First-principles data

PBE run on BiCa₂NbO₆ in Pmm2 (remark: doubtful) finished: mean electron mass = 2.31 m_e
rSCAN run on zircon-type scandium phosphate (remark: doubtful) finished: mean electron mass = 4.41 m_e
PBE run on aluminum tantalate (AlTaO₄) in Cmc2₁, on the lattice of ScTaO4 (remark: doubtful) finished: mean electron mass = 1.08 m_e
PBEsol run on Y2Si2O7 in P21/m, -2% uniaxial strain along [100] finished: mean electron mass = 0.48 m_e